First-principles data

Calculations on HfCl4 adsorbed on a full inhibitor layer of FC6H4NH2 (bound by FC6H4NH2 → C6H5NF* + ½ H2; 2.7 per nm²), less one molecule per cell, on bare W(110) surface (1.48 nm² of surface per supercell) with r2SCAN+rVV10 (remark: not checked against measurements) yield a molecular adsorption energy (negative if bound) of -1.97 eV.

Calculations on the reaction [C2H4S2]H* + Hf(NMe2)4 → [C2H4S2]Hf(NMe2)3* + HNMe2 (Hf(NMe2)4 = tetrakis(dimethylamido)hafnium) at a full inhibitor layer of 1,2-ethanedithiol (bound by ethanedithiol → C2H5S2* + ½ H2; 3.2 per nm²), less one molecule per cell, on bare Ru(0001) (1.57 nm² cell) with rev-vdW-DF2//r2SCAN+rVV10 (remark: not checked against measurements) yield a transition-state energy (relative to the separated reactants) of -0.61 eV, an activation barrier (from the adsorbed state) of 0.34 eV, a reaction energy (from the separated reactants to the adsorbed products) of -1.77 eV and a reaction energy (from the separated reactants to the separated products) of -1.28 eV.